DFT results

Q: What does r²SCAN give for BaPbNb2O6 (space group Fm-3m) (at 7.5 GPa)?
A: The density of states within about 0.2 eV of the Fermi level is 0.299 states/eV per atom.

Task: estimate the LDA result for TaWSe3Te (space group P3m1).
Answer: density of states within about 0.2 eV of the Fermi level 0.684 states/eV per atom

Q: What does BLYP give for YRu2Cu2C (space group P4/mmm)?
A: The density of states within about 0.2 eV of the Fermi level is 0.690 states/eV per atom.

Task: estimate the MS-B86bl result for HfFeNiSi2 (space group I-4m2).
Answer: density of states within about 0.2 eV of the Fermi level 0.456 states/eV per atom

Task: estimate the PBEsol result for Sn9Si (space group R3m).
Answer: density of states within about 0.2 eV of the Fermi level 0.074 states/eV per atom

Task: estimate the r²SCAN result for PdNO2F6 (space group Cmmm) (at p = 1.5 GPa).
Answer: density of states within about 0.2 eV of the Fermi level 0.502 states/eV per atom, spin polarisation near the Fermi level -92.06 % and largest spin moment on one atom 0.375 μB

Q: What does LAK give for RhZnCu4 (space group F-43m)?
A: The density of states within about 0.2 eV of the Fermi level is 0.471 states/eV per atom.

Q: What does PBEsol give for CaMgAu2Al (space group I-4m2)?
A: The density of states within about 0.2 eV of the Fermi level is 0.487 states/eV per atom, the shear modulus (Hill average) is 17.43 GPa, the Young's modulus (Hill average) is 48.47 GPa, the elastic constant C11 is 77.76 GPa, the elastic constant C12 is 65.98 GPa and the elastic constant C13 is 68.75 GPa.

Q: What does HSE06 give for Ta2Hf2GeSi (space group P4mm)?
A: The density of states within about 0.2 eV of the Fermi level is 0.468 states/eV per atom.

Task: estimate the revTPSS result for Zr2CO (space group R3m).
Answer: density of states within about 0.2 eV of the Fermi level 0.163 states/eV per atom and mean Fermi velocity 4.195 10⁵ m/s

Q: What does optB88-vdW give for YAu2Ga2 (space group I4/mmm)?
A: The density of states within about 0.2 eV of the Fermi level is 0.441 states/eV per atom.

Q: What does HSE12s give for TiInSn (space group Cmcm) (remark: doubtful: the k-mesh, or the interpolation on it, may be too coarse)?
A: The density of states within about 0.2 eV of the Fermi level is 0.352 states/eV per atom.

Q: What does LDA give for TiGeS2Se2 (space group P-3m1)?
A: The density of states within about 0.2 eV of the Fermi level is 0.280 states/eV per atom.

Q: What does r²SCAN give for BaPt2Zn2 (space group I4/mmm) (sheared by +2.25% between the [100] and [001] axes)?
A: The density of states within about 0.2 eV of the Fermi level is 0.341 states/eV per atom, the energy relative to the unstrained cell is 1.284 meV/atom and the shear stress is 0.860 GPa.

Task: estimate the LDA result for MgScAuCu (space group F-43m) (constrained to the MgScIrCu lattice).
Answer: density of states within about 0.2 eV of the Fermi level 0.514 states/eV per atom and mean Fermi velocity 6.110 10⁵ m/s

Task: estimate the HISS+SOC result for Pt2B (space group P6_3/mmc).
Answer: density of states within about 0.2 eV of the Fermi level 0.480 states/eV per atom